r2SCAN gives RbSn2(AsO4)3 (space group R-3c) a volume of 15.4 Å³/atom. r2SCAN gives K3NaMg2Pb2 (space group Pm) a states at the Fermi level per eV per atom of its element (Pb 6s) of 0.00 and a states at the Fermi level per eV per atom of its element (Pb 6p) of 0.037. r2SCAN predicts that the Ti-Nb-Ga-Al compound TiNbGaAl (space group Pmmm) has a plasma frequency of 5.25 eV, a rms Fermi velocity of 5.62 ×10⁵ m/s, a resistivity times mean free path of 10.7 ×10⁻¹⁶ Ω m², a lowest plasma frequency of 5.05 eV, a highest plasma frequency of 5.46 eV and a resistivity times mean free path along best axis of 9.61 ×10⁻¹⁶ Ω m². r2SCAN gives the Ag-Au-Al compound Ag4Au7Al (space group P-3m1) a colour CIELAB (L*) of 90, a colour CIELAB (a*) of 1, a colour CIELAB (b*) of 18 and a colour CIELAB (C*) of 18. r2SCAN predicts that the lanthanum neodymium aluminum oxide LaNdAl2O6 (space group Imm2) has a nearest neighbours (Al–O) of 1.90 Å, a nearest neighbours (Nd–O) of 2.42 Å and a nearest neighbours (La–O) of 2.44 Å. HSE06 predicts that Li5Ni4CoO10 (space group C2/m) has a sizes of the largest moments within atomic spheres (Ni) of 0.91 μB and a sizes of the largest moments within atomic spheres (O) of 0.22 μB. r2SCAN+U predicts that NiScTeO6 (space group P4_2nm) has a mean spins with what they induce (Ni) of 1 μB. r2SCAN+U predicts that the barium iron oxide Ba2Fe2O5 (space group Imma) has a field gradient Vzz (Ba) of 10.1 ×10²¹ V/m², a field gradient's asymmetry (Ba) of 0.37, a quadrupole coupling size (Ba) of 57.6 MHz and a highest NQR line (Ba) of 29.5 MHz. r2SCAN shifted to the HSE06 gap + SOC predicts that the rubidium indium neptunium oxide Rb2InNpO6 (space group Fm-3m) has a refractive index at long wavelengths of 2.11, an electronic permittivity of 4.47, a refractive index at 589 nm of 2.22, an onset of direct absorption at 1 per μm of 2.54 eV, a calculated onset above band gap of 0.10 eV and an onset of direct absorption at 10 per μm of 3.80 eV. r2SCAN predicts that Zr3Ti4 (space group P63/m) has a mean Bader basin volume (Zr) of 24.1 Å³ and a mean Bader basin volume (Ti) of 16.7 Å³. r2SCAN predicts that Sc5Al (space group P4/mmm) has an interband ε2 (3 eV) of 11 and an interband ε2 (5 eV) of 3.7. r2SCAN+rVV10 predicts that the tin bromide SnBr4 (space group P2_1/c) has a nearest neighbours (Sn–Br) of 2.45 Å.